freestanding HfO2 membrane with (-111) faces and 6 cation layers, derived from the monoclinic P21/c polymorph, bare, doped with 1 Ce for Hf per 44 Å² cell, dopants in the outermost cation layer; LDA on r2SCAN+rVV10 geometries (remark: not checked against measurements); solution energy (taking up fluorite CeO2 and giving off monoclinic HfO2) -0.218 eV per Ce; doping-induced change in the vacuum level difference (dopant-side surface minus opposite surface) -0.49 eV